Relaxed structures from a DFT study of Si on P's site at the P core of the 30° Shockley partial in AlP (F-43m)

They can include metastable forms and reference structures, such as a clean host or a free molecule. Learned potentials proposed many of the starting structures, and made any amorphous part.

The defect in the dipole's cell (Al288P287Si, charge -1), relaxed in r2SCAN:
576
Lattice="20.7067 -18.9869 0.9243 19.6401 18.9869 -0.847 0 0 15.4947" pbc="T T T"
P 12.067 9.084 -0.365
Al 27.743 9.872 -0.306
P 16.604 5.925 -0.201
P 23.323 5.913 -0.172
Al 18.845 6.705 -0.169
Al 25.553 6.699 -0.226
P 18.818 9.076 -0.182
P 25.52 9.066 -0.229
Al 14.32 9.866 -0.248
Al 21.056 9.862 -0.178
P 14.346 12.241 -0.224
Al 23.29 13.023 -0.171
Al 23.392 3.543 -0.117
P 21.057 12.232 -0.143
Al 16.596 13.029 -0.15
P 16.659 15.401 -0.063
P 23.316 15.393 -0.098
Al 14.697 0.4 0.027
Al 21.282 0.385 0.026
Al 18.91 16.206 -0.041
P 12.547 -0.432 0.109
Al 25.949 -2.76 0.216
Al 12.531 -2.804 0.273
P 28.296 -6.705 0.369
Al 10.364 -6.078 0.439
P 10.389 -3.769 0.448
P 30.561 -3.473 0.36
Al 30.541 -5.868 0.457
P 8.102 -6.764 0.573
Al 5.898 -2.778 0.7
Al 32.831 -2.723 0.793
P 5.924 -0.4 0.818
Al 3.774 0.422 0.913
P 39.804 -0.405 1.026
Al 37.586 0.394 1.088
P 33.002 -0.368 1.177
P 4.082 2.783 1.161
Al 6.363 3.548 1.233
P 6.418 5.927 1.324
Al 33.314 3.613 1.416
P 33.353 5.976 1.454
Al 8.681 6.683 1.498
Si 9.245 -0.571 1.635
P 11.054 2.739 1.606
P 31.086 2.919 1.57
P 13.226 5.933 1.646
Al 28.886 6.76 1.598
P 28.87 9.117 1.615
Al 10.942 9.898 1.551
Al 13.275 3.561 1.718
P 26.675 5.924 1.705
Al 15.47 6.713 1.724
P 15.454 9.085 1.701
Al 24.401 9.85 1.716
P 24.389 12.213 1.749
P 29.005 -0.42 1.848
P 17.8 2.76 1.823
P 24.513 2.756 1.825
Al 20.034 3.545 1.834
Al 26.735 3.552 1.759
P 19.967 5.914 1.775
Al 22.201 6.698 1.765
P 22.169 9.066 1.756
Al 17.698 9.868 1.753
P 17.712 12.24 1.788
Al 19.952 13.031 1.804
Al 24.649 0.387 1.934
P 20.003 15.403 1.888
Al 22.243 16.208 1.864
P 15.727 -0.396 2.025
P 22.426 -0.407 1.966
Al 11.375 0.389 1.985
Al 17.944 0.394 1.979
P 18.09 -16.216 2.128
Al 20.324 -15.417 2.091
P 20.328 -3.559 2.102
Al 15.843 -2.765 2.131
Al 22.562 -2.773 2.105
P 20.391 -13.043 2.167
Al 22.633 -12.255 2.175
Al 15.938 -12.236 2.224
P 15.942 -9.868 2.248
P 22.655 -9.881 2.202
Al 18.173 -9.084 2.204
Al 24.901 -9.095 2.244
P 18.151 -6.714 2.187
P 24.892 -6.722 2.215
Al 20.385 -5.929 2.17
P 13.628 -3.567 2.226
P 27.096 -3.559 2.19
Al 29.337 -2.733 2.228
Al 31.063 0.644 2.17
Al 13.669 -5.936 2.267
Al 27.138 -5.929 2.283
Al 9.215 -2.887 2.314
P 29.409 -9.91 2.38
Al 11.47 -9.109 2.376
P 11.454 -6.752 2.406
P 31.668 -6.697 2.424
Al 6.974 -5.988 2.522
Al 33.929 -5.938 2.628
P 6.988 -3.644 2.582
P 33.982 -3.565 2.713
Al 7.255 0.407 2.65
Al 36.252 -2.782 2.805
P 2.744 -0.402 2.869
Al 0.536 0.402 2.924
P 36.463 -0.414 3.002
Al 34.243 0.363 3.101
P 7.518 2.748 3.168
P 34.391 2.755 3.318
Al 32.24 6.744 3.411
Al 9.814 3.454 3.466
Al 30.033 3.678 3.542
P 9.818 5.857 3.464
P 29.994 6.028 3.529
P 12.066 9.081 3.511
Al 12.062 6.691 3.56
Al 25.556 6.71 3.645
P 25.527 9.078 3.644
Al 14.317 9.869 3.627
Al 27.754 9.883 3.567
P 14.413 2.756 3.694
P 27.855 2.757 3.687
Al 16.657 3.544 3.743
P 16.598 5.916 3.675
P 23.328 5.917 3.7
Al 18.84 6.702 3.706
P 18.819 9.074 3.692
Al 21.058 9.863 3.697
P 14.338 12.247 3.653
P 21.067 12.237 3.731
Al 16.589 13.03 3.727
Al 23.303 13.031 3.7
Al 27.965 0.37 3.819
P 21.166 2.756 3.779
Al 23.391 3.547 3.754
P 16.643 15.402 3.819
P 23.354 15.407 3.776
Al 18.892 16.204 3.835
P 19.091 -0.404 3.909
P 25.742 -0.407 3.901
Al 14.554 0.393 3.939
Al 21.306 0.388 3.891
P 21.429 -16.21 4.022
Al 23.679 -15.415 4.03
Al 19.202 -2.771 4.031
Al 16.973 -15.424 4.078
P 17.04 -13.046 4.147
P 23.751 -13.04 4.115
Al 19.273 -12.253 4.111
P 19.29 -9.878 4.138
Al 21.528 -9.091 4.135
P 21.512 -6.718 4.115
Al 17.03 -5.931 4.126
Al 23.754 -5.934 4.139
P 16.979 -3.563 4.062
P 23.7 -3.564 4.063
Al 25.94 -2.767 4.096
P 12.318 -0.404 4.056
Al 26.003 -12.255 4.177
P 26.034 -9.876 4.193
Al 14.826 -9.09 4.197
P 14.805 -6.724 4.186
P 28.299 -6.699 4.242
P 30.574 -3.462 4.229
Al 12.486 -2.769 4.151
P 12.603 -9.888 4.282
Al 28.287 -9.088 4.294
Al 10.312 -5.923 4.334
Al 30.545 -5.862 4.329
P 10.263 -3.535 4.347
P 8.097 -6.743 4.446
Al 5.959 -2.788 4.546
Al 32.866 -2.751 4.655
P 6.193 -0.408 4.653
Al 3.95 0.395 4.777
Al 31.126 0.643 4.762
P 39.744 -0.406 4.91
Al 37.531 0.396 4.977
P 4.11 2.77 5.031
P 33.193 -0.429 5.07
Al 6.373 3.559 5.088
P 6.422 5.934 5.197
Al 33.337 3.618 5.28
P 33.361 5.979 5.331
Al 8.685 6.687 5.364
Al 10.942 9.9 5.424
P 10.98 2.682 5.501
P 31.129 2.9 5.456
P 13.202 5.897 5.523
Al 28.881 6.766 5.481
P 28.869 9.121 5.492
Al 13.241 3.516 5.598
Al 26.726 3.555 5.61
P 19.971 5.915 5.648
P 26.671 5.927 5.575
Al 15.453 6.694 5.596
Al 22.205 6.7 5.637
P 15.445 9.07 5.572
P 22.173 9.07 5.629
Al 17.691 9.859 5.625
Al 24.406 9.854 5.59
P 24.394 12.221 5.626
P 17.807 2.76 5.694
P 24.506 2.757 5.695
Al 20.04 3.546 5.707
P 17.71 12.232 5.658
Al 19.951 13.028 5.674
Al 22.242 16.21 5.724
P 15.757 -0.406 5.844
P 22.406 -0.409 5.849
P 29.184 -0.356 5.753
Al 17.966 0.393 5.826
Al 24.621 0.387 5.819
P 20.004 15.401 5.753
P 18.076 -16.215 6.002
Al 20.312 -15.416 5.965
P 20.387 -13.041 6.041
Al 20.385 -5.93 6.047
P 20.326 -3.561 5.982
Al 15.853 -2.774 5.989
Al 22.559 -2.775 5.982
Al 15.944 -12.234 6.098
Al 22.628 -12.248 6.05
P 15.944 -9.866 6.127
P 22.656 -9.874 6.075
Al 18.175 -9.084 6.08
Al 24.903 -9.088 6.12
P 18.151 -6.714 6.066
P 24.9 -6.712 6.089
Al 13.68 -5.949 6.125
P 13.639 -3.582 6.06
P 27.12 -3.538 6.061
Al 29.366 -2.698 6.1
Al 11.244 0.368 6.053
Al 11.472 -9.119 6.22
P 11.462 -6.764 6.217
Al 27.148 -5.914 6.156
P 29.41 -9.908 6.252
P 31.666 -6.696 6.298
Al 6.982 -5.986 6.403
Al 9.203 -2.9 6.396
Al 33.925 -5.936 6.511
P 6.977 -3.627 6.483
P 33.971 -3.563 6.61
Al 36.238 -2.775 6.69
P 2.759 -0.397 6.679
Al 7.111 0.412 6.709
Al 0.546 0.404 6.757
P 36.425 -0.406 6.915
Al 34.205 0.413 7.036
P 7.498 2.753 7.044
P 9.206 -0.586 7.076
P 34.395 2.784 7.203
P 9.809 5.868 7.338
Al 32.236 6.752 7.284
Al 9.798 3.474 7.364
Al 30.01 3.634 7.392
P 30 5.996 7.394
Al 12.059 6.691 7.434
P 12.065 9.081 7.383
Al 27.745 9.873 7.442
P 16.6 5.921 7.547
Al 25.554 6.701 7.521
P 25.522 9.07 7.519
Al 14.318 9.863 7.5
P 14.345 12.239 7.524
Al 27.988 0.416 7.637
P 14.429 2.755 7.563
P 27.825 2.78 7.551
Al 23.393 3.545 7.631
Al 16.666 3.553 7.611
P 23.324 5.914 7.576
Al 18.842 6.703 7.578
P 18.817 9.074 7.565
Al 21.055 9.86 7.57
P 21.056 12.231 7.605
Al 16.595 13.027 7.598
Al 23.29 13.02 7.575
P 23.309 15.391 7.65
P 25.769 -0.398 7.748
P 21.165 2.754 7.656
P 16.657 15.399 7.685
Al 18.907 16.206 7.707
P 19.063 -0.401 7.793
Al 14.694 0.399 7.782
Al 21.287 0.386 7.774
P 21.432 -16.21 7.888
Al 23.683 -15.415 7.893
P 16.966 -3.559 7.94
P 23.708 -3.56 7.935
Al 19.193 -2.769 7.906
P 12.532 -0.447 7.871
Al 16.98 -15.418 7.959
P 17.043 -13.042 8.023
P 23.751 -13.041 7.983
Al 19.275 -12.25 7.987
P 19.294 -9.877 8.013
Al 21.531 -9.089 8.01
P 21.518 -6.717 7.989
Al 17.023 -5.929 8.002
Al 23.758 -5.93 8.012
Al 12.558 -2.822 8.017
Al 25.949 -2.76 7.963
Al 26.004 -12.26 8.052
P 26.033 -9.88 8.069
Al 14.818 -9.087 8.072
P 14.794 -6.718 8.065
P 28.295 -6.704 8.117
P 30.561 -3.473 8.108
P 12.587 -9.869 8.158
Al 28.285 -9.092 8.167
Al 10.364 -6.08 8.194
Al 30.541 -5.868 8.205
P 10.397 -3.755 8.2
P 8.102 -6.76 8.319
Al 5.887 -2.793 8.431
Al 32.831 -2.723 8.54
P 5.931 -0.41 8.566
Al 3.773 0.426 8.671
P 39.799 -0.406 8.775
Al 37.582 0.395 8.836
P 33.002 -0.368 8.924
P 4.085 2.784 8.911
Al 6.365 3.548 8.977
P 6.418 5.924 9.076
Al 33.314 3.611 9.163
P 33.354 5.972 9.201
Al 8.681 6.684 9.246
P 31.086 2.918 9.317
Al 28.886 6.76 9.345
Al 10.941 9.897 9.299
P 9.252 -0.596 9.356
P 11.027 2.712 9.353
P 13.214 5.916 9.393
P 15.449 9.076 9.448
P 28.871 9.119 9.364
Al 13.268 3.541 9.467
Al 26.735 3.553 9.506
P 19.968 5.915 9.522
P 26.676 5.926 9.452
Al 15.463 6.703 9.472
Al 22.203 6.702 9.512
P 22.173 9.072 9.503
Al 17.694 9.863 9.501
Al 24.407 9.858 9.464
P 17.71 12.236 9.536
P 24.4 12.227 9.496
P 29.004 -0.42 9.596
P 17.799 2.759 9.569
P 24.514 2.757 9.572
Al 20.034 3.546 9.581
Al 19.951 13.028 9.552
P 20.001 15.401 9.636
Al 22.239 16.206 9.614
P 22.43 -0.407 9.714
Al 11.36 0.379 9.725
Al 17.946 0.393 9.726
Al 24.652 0.388 9.682
Al 20.321 -15.417 9.84
P 15.727 -0.4 9.771
P 18.088 -16.216 9.876
P 20.39 -13.043 9.915
Al 22.631 -12.254 9.925
P 18.154 -6.716 9.935
Al 20.387 -5.929 9.918
P 20.33 -3.56 9.85
P 27.096 -3.558 9.938
Al 15.852 -2.769 9.878
Al 22.564 -2.773 9.853
Al 31.062 0.643 9.917
Al 15.939 -12.238 9.972
P 15.944 -9.87 9.996
P 22.654 -9.88 9.95
Al 18.174 -9.085 9.952
Al 24.899 -9.093 9.995
P 24.892 -6.72 9.964
Al 13.677 -5.944 10.015
Al 27.137 -5.928 10.031
P 13.637 -3.574 9.976
Al 29.336 -2.733 9.975
P 29.408 -9.911 10.128
Al 11.472 -9.113 10.123
Al 9.231 -2.901 10.054
P 11.459 -6.753 10.153
P 31.667 -6.698 10.172
Al 6.987 -5.975 10.269
P 6.999 -3.611 10.321
Al 33.928 -5.939 10.375
Al 7.239 0.389 10.381
P 33.981 -3.566 10.46
Al 36.25 -2.783 10.553
P 2.738 -0.404 10.615
P 36.459 -0.415 10.75
Al 0.53 0.403 10.671
Al 34.24 0.363 10.849
P 7.544 2.715 10.899
P 34.39 2.755 11.066
Al 9.829 3.458 11.233
P 9.818 5.856 11.21
Al 32.241 6.741 11.158
Al 30.033 3.678 11.289
P 29.994 6.027 11.276
Al 12.063 6.689 11.311
P 12.066 9.079 11.258
Al 27.754 9.888 11.314
P 14.409 2.753 11.442
P 27.855 2.757 11.434
P 16.596 5.914 11.422
P 23.328 5.919 11.447
Al 25.557 6.713 11.392
P 18.819 9.073 11.439
P 25.528 9.082 11.391
Al 14.317 9.867 11.375
Al 21.058 9.864 11.444
P 14.337 12.245 11.4
P 21.167 2.757 11.526
Al 16.656 3.541 11.49
Al 23.392 3.548 11.501
Al 18.839 6.701 11.453
P 21.069 12.237 11.478
Al 16.588 13.028 11.474
Al 23.305 13.032 11.45
P 23.358 15.408 11.521
P 25.742 -0.407 11.649
Al 21.308 0.389 11.638
Al 27.965 0.37 11.567
P 16.642 15.401 11.566
Al 18.891 16.203 11.583
P 19.094 -0.404 11.654
Al 14.54 0.39 11.675
P 21.429 -16.209 11.769
Al 16.971 -15.424 11.826
Al 23.68 -15.415 11.781
P 16.98 -3.564 11.812
P 23.7 -3.564 11.812
Al 19.203 -2.772 11.778
Al 25.94 -2.767 11.844
P 12.288 -0.408 11.784
P 17.039 -13.046 11.895
P 23.751 -13.041 11.863
Al 19.271 -12.252 11.859
Al 26.003 -12.259 11.929
P 19.289 -9.878 11.887
P 26.034 -9.879 11.942
Al 14.828 -9.091 11.944
Al 21.527 -9.09 11.884
P 14.808 -6.726 11.936
P 21.512 -6.718 11.864
Al 17.032 -5.932 11.873
Al 23.754 -5.933 11.888
Al 12.49 -2.776 11.897
P 12.606 -9.892 12.027
Al 28.286 -9.089 12.042
P 28.298 -6.7 11.99
P 30.573 -3.462 11.977
Al 10.312 -5.92 12.075
Al 30.545 -5.862 12.077
P 10.262 -3.523 12.085
P 8.097 -6.734 12.195
Al 5.96 -2.784 12.307
Al 32.865 -2.751 12.403
P 6.203 -0.409 12.389
Al 3.951 0.395 12.515
Al 31.125 0.643 12.511
P 39.739 -0.407 12.655
Al 37.527 0.397 12.724
P 33.192 -0.43 12.819
P 4.117 2.766 12.776
Al 6.388 3.532 12.842
P 6.429 5.914 12.937
Al 33.337 3.619 13.029
P 33.361 5.98 13.079
Al 8.687 6.683 13.116
P 31.128 2.9 13.203
Al 28.88 6.767 13.227
P 28.869 9.122 13.237
Al 10.941 9.899 13.171
P 10.992 2.688 13.25
P 13.206 5.901 13.272
P 26.671 5.928 13.322
Al 15.456 6.696 13.345
P 15.447 9.072 13.319
Al 24.406 9.857 13.339
P 17.807 2.761 13.44
P 24.505 2.757 13.442
Al 13.246 3.52 13.352
Al 26.725 3.555 13.357
P 19.971 5.916 13.395
Al 22.206 6.701 13.384
P 22.174 9.071 13.376
Al 17.693 9.86 13.373
P 17.711 12.233 13.405
P 24.397 12.223 13.375
Al 19.952 13.028 13.421
P 29.183 -0.357 13.5
Al 20.04 3.546 13.453
P 20.007 15.401 13.498
Al 22.246 16.21 13.474
P 15.752 -0.404 13.577
P 22.405 -0.409 13.597
Al 17.962 0.394 13.566
Al 24.62 0.388 13.566
P 18.075 -16.215 13.749
Al 20.311 -15.415 13.713
P 20.325 -3.561 13.73
Al 15.846 -2.772 13.735
Al 22.558 -2.775 13.73
P 20.386 -13.041 13.788
Al 15.944 -12.233 13.847
Al 22.628 -12.248 13.798
P 22.656 -9.874 13.823
Al 18.174 -9.083 13.829
P 18.15 -6.713 13.815
P 24.9 -6.712 13.837
Al 20.384 -5.93 13.795
P 13.631 -3.577 13.813
P 27.12 -3.538 13.809
Al 29.366 -2.698 13.848
Al 11.219 0.363 13.798
P 15.944 -9.866 13.877
Al 24.902 -9.088 13.867
Al 13.676 -5.944 13.871
Al 27.148 -5.914 13.904
P 29.41 -9.912 13.999
Al 11.472 -9.119 13.962
P 11.462 -6.766 13.954
P 31.666 -6.696 14.045
Al 6.984 -5.976 14.158
P 6.983 -3.619 14.237
Al 9.207 -2.866 14.15
Al 33.925 -5.936 14.258
P 33.971 -3.563 14.357
Al 36.238 -2.775 14.438
P 2.755 -0.397 14.414
Al 0.545 0.404 14.497
Al 7.143 0.397 14.461
P 36.424 -0.405 14.663
P 9.226 -0.577 14.774
Al 34.205 0.413 14.784
P 7.508 2.747 14.799
P 34.395 2.785 14.951
Al 32.234 6.755 15.031
Al 9.811 3.47 15.122
Al 30.009 3.635 15.139
P 9.813 5.868 15.086
P 29.999 5.997 15.141
Al 12.061 6.695 15.184
P 14.437 2.761 15.312
P 27.825 2.78 15.298
Al 27.987 0.416 15.384
P 21.163 2.754 15.403
Al 16.669 3.556 15.359
P 19.057 -0.4 15.537
P 25.768 -0.398 15.496
P 21.434 -16.21 15.632
Al 23.686 -15.417 15.64
Al 16.98 -15.417 15.707
P 23.753 -13.042 15.727
Al 19.275 -12.25 15.735
P 21.517 -6.717 15.737
Al 17.018 -5.925 15.749
P 16.959 -3.555 15.687
P 23.708 -3.56 15.682
Al 19.187 -2.768 15.653
P 17.043 -13.042 15.771
Al 26.008 -12.266 15.793
P 19.293 -9.877 15.761
P 26.035 -9.885 15.812
Al 14.815 -9.083 15.819
Al 21.531 -9.089 15.758
P 14.789 -6.714 15.813
Al 23.758 -5.93 15.759
P 12.584 -9.865 15.904
Al 28.286 -9.094 15.914
